PBE hop and exchange barriers with kinetic Monte Carlo predicts that Pd on the Rh(100) seed (0.5 ML/s deposition at 410 K) has a fraction exchanged into the seed of 0.0 %.
PBE hop and exchange barriers with kinetic Monte Carlo gives Al grown at 270 K and 0.05 ML/s on Al(100) under a strain of −2% a fraction exchanged into the seed of 0.0 %.
PBE hop and exchange barriers with kinetic Monte Carlo gives Rh(100) homoepitaxy at 520 K and a deposition rate of 0.05 ML/s a fraction exchanged into the seed of 0.0 %.
PBE hop and exchange barriers with kinetic Monte Carlo predicts that Au deposited on strained Pd(100) (ε = +2%) at 300 K with a flux of 0.01 ML/s has a fraction exchanged into the seed of 0.0 %.
PBE hop and exchange barriers with kinetic Monte Carlo predicts that Cu grown at 560 K and 10 ML/s on Cu(100) under a strain of +2% has a fraction exchanged into the seed of 0.0 %.
PBE hop and exchange barriers with kinetic Monte Carlo predicts that Pd on Pd(100), at 385 K and 0.5 ML/s has a fraction exchanged into the seed of 0.0 %.
PBE hop and exchange barriers with kinetic Monte Carlo gives Cu on the Rh(100) seed (0.01 ML/s deposition at 300 K) a fraction exchanged into the seed of 0.0 %.
PBE hop and exchange barriers with kinetic Monte Carlo gives Ag on Ag(100), at 260 K and 0.02 ML/s a fraction exchanged into the seed of 0.0 %.
PBE hop and exchange barriers with kinetic Monte Carlo predicts that Ag deposited on strained Pd(100) (ε = +2%) at 297 K with a flux of 0.5 ML/s has a fraction exchanged into the seed of 0.0 %.